We ran r²SCAN on LuNiPb (space group P-62m) and found that its cell volume per atom is 20 Å^3/atom.

When Ca3In4O9 (space group R32) is calculated with GGA-PBEsol, the cell volume per atom is 14 Å^3/atom.

When SrSiH6 (space group R-3m) is calculated with SCAN, the cell volume per atom is 10 Å^3/atom.

When Ca2LaZn3 (space group P4/mmm) is calculated with GGA-PBEsol, the cell volume per atom is 24 Å^3/atom.

When Ca3Cu2O4Br2 (space group I4/mmm) is calculated with rVV10, the cell volume per atom is 16 Å^3/atom.

When TaNbN (space group P21/m) is calculated with PET-OMAD-S (machine-learned potential), the cell volume per atom is 13 Å^3/atom.

We ran PET-OMat-S (machine-learned potential) on CuTi2Si2 (space group C2/m) and found that its cell volume per atom is 14 Å^3/atom.

We ran r²SCAN on Ba4Co3NiGa8 (space group Cm) and found that its cell volume per atom is 22 Å^3/atom.